MgHgTe2 in P3m1, Ag substituting for Mg, 1 in 9
functional: r²SCAN
lattice constant a: 4.601 Å
lattice constant c: 7.523 Å
mean distance from the doped site to its 4 nearest neighbours: 2.779 Å
change in volume per atom: -0.476 %

SiP in P-3m1, Sn$_{\mathrm{Si}}$ defect, 1 out of 18
functional: r²SCAN+D3(BJ)
lattice constant a: 3.545 Å
lattice constant c: 7.651 Å
mean distance from the doped site to its 4 nearest neighbours: 2.492 Å
change in volume per atom: 1.740 %

MnPtNi$_{2}$N in P4/mmm, Cd$_{\mathrm{Mn}}$ defect, 1 out of 8
functional: r²SCAN
lattice constant a: 3.792 Å
lattice constant c: 7.946 Å
mean distance from the doped site to its 2 nearest neighbours: 2.248 Å
change in volume per atom: 1.592 %

1T-NbSe$_{2}$, Pb$_{\mathrm{Nb}}$ defect, 11.1% Pb-doped
functional: r²SCAN+rVV10
lattice constant a: 3.601 Å
lattice constant c: 6.130 Å
mean distance from the doped site to its 6 nearest neighbours: 2.797 Å
change in volume per atom: 3.852 %